Calculated properties

YFe2Al2C (space group P4/mmm) by r2SCAN -> yttrium 4d density of states at the Fermi energy per eV per yttrium atom 0.58, iron 3d density of states at the Fermi energy per eV per iron atom 0.57, aluminum 3p density of states at the Fermi energy per eV per aluminum atom 0.20, carbon 2p density of states at the Fermi energy per eV per carbon atom 0.098